SrN<sub>2</sub> (strontium diazenide) [I4/mmm, #139]
functional: derived from VASP (r2SCAN) and from the RPA on formation and cohesion (on r2SCAN's orbitals)
excess of the RPA's formation energy over the functional's: 0.17 eV per atom

LaPt [Cmcm, #63]
functional: derived from our DFT code (r2SCAN) and from the RPA on formation and cohesion (on PBEsol's orbitals)
excess of the RPA's formation energy over the functional's: 0.16 eV per atom

SrTiN<sub>2</sub> [P4/nmm, #129]
functional: derived from our DFT code (r2SCAN) and from the RPA on formation and cohesion (on PBEsol's orbitals)
excess of the RPA's formation energy over the functional's: 0.19 eV per atom

C15 LaPt<sub>2</sub> [Fd-3m, #227]
functional: derived from our DFT code (r2SCAN) and from the RPA on formation and cohesion (on PBEsol's orbitals)
excess of the RPA's formation energy over the functional's: 0.10 eV per atom

Ti<sub>4</sub>N<sub>5</sub> [I4/m, #87]
functional: derived from our DFT code (r2SCAN) and from the RPA on formation and cohesion (on PBEsol's orbitals)
excess of the RPA's formation energy over the functional's: 0.24 eV per atom